Computed values

AsI3P3Sb3, nanosheet; PBE; energy of mixing from As4P3I3 and Sb4P3I3 as such sheets -6.656 meV/atom
GaAlNP (space group P3m1), (11-20) surface, 3.5 Å film; LAK (remark: doubtful: it includes the strain energy of another functional's geometry); surface energy 0.40 J/m²